crystal & symmetry & system & theory & remark & average DOS within approximately ±0.2 eV of the Fermi level [states/eV per atom] & energy difference ΔE with respect to the unstrained lattice [meV per atom] & average in-plane stress (tensile positive) [GPa] \\
\hline
NbMoSSe3 & P3m1 & +1% biaxial strain parallel to (0001) & GFN1-xTB (tight binding) & doubtful: it relaxed to a cell whose proportions differ from the given one's by over 8% & 0.796 & 1.699 & 1.331 \\